{"compound": "L12 Ir3Ti", "space_group": "No. 221", "system": "Ta dopant on a Ti site, on 1 of 8 sublattice sites", "method": "HSE06 hybrid DFT", "density of states N(E) averaged over approximately EF ± 0.4 eV [states/eV per atom]": 0.488}
{"compound": "NaSnF2Cl", "space_group": "P21/m", "system": "(010) surface, 9.9 Å film", "method": "DFT (PBEsol)", "calculated band gap [eV]": 3.77}
{"compound": "YMoN3", "space_group": "Pmc21", "system": "(010) surface, 11.8 Å film", "method": "DFT-LDA", "ionization potential (IP) [eV]": 5.33}
{"compound": "LaY2AlC", "space_group": "P4/mmm", "system": "neutral La vacancy, 40-atom cell", "method": "r²SCAN+SOC", "density of states N(E) averaged over approximately EF ± 0.4 eV [states/eV per atom]": 0.625}
{"compound": "GaNi2Y", "system": "thin film exposing the (11-20) face, around 12 Å in thickness, indices relative to the ordered structure's axes, outermost Ga exchanged for Sn", "method": "vdW-DF-cx", "density of states N(E) averaged over approximately EF ± 0.2 eV [states/eV per atom]": 0.694}
{"compound": "NiLa2N2", "space_group": "No. 139", "system": "O dopant on a N site, on 1 of 10 sublattice sites", "method": "r²SCAN+rVV10", "ΔE_sub [eV]": -3.21}
{"compound": "SnPtO4", "space_group": "P2/m", "system": "neutral Sn-on-Pt antisite, 24-atom cell, from the pure elements", "method": "r2SCAN meta-GGA", "remark": "doubtful: it includes the strain energy of another functional's geometry", "defect formation energy [eV]": -3.84}
{"compound": "ordered Hf0.5Zr0.5SeTe", "space_group": "No. 6", "system": "neutral Se antisite on the Te site (site 1 of 4), 24-atom cell, μi = μi(pure element)", "method": "r2SCAN meta-GGA", "remark": "doubtful: it includes the strain energy of another functional's geometry", "defect formation energy [eV]": -0.82}